Simulation summary

formula, space group, theory, remark, "normalized volume derivative of the magnetic moment, (V/M)(dM/dV)", bulk modulus (K) [GPa]
TbMn2Si2, I4/mmm, r2SCAN, 4f moments left out, 1.36, 84.2